HfSnSe4 (No. 10); HSE06+D3(BJ) (remark: doubtful); theoretical energy gap: 0.23 eV
Ir3Zn (No. 123); r2SCAN+SOC; D(E) averaged from about 0.2 eV below to about 0.2 eV above EF: 0.669 states/eV per atom
LiBiOSe (No. 129), -2.25% biaxial strain parallel to (001); MS1; volume: 17.3 Å3/atom
Co6ZnGaPb4 (No. 191); HSE12s (remark: doubtful: the cell isn't fully relaxed); volume: 20.6 Å3/atom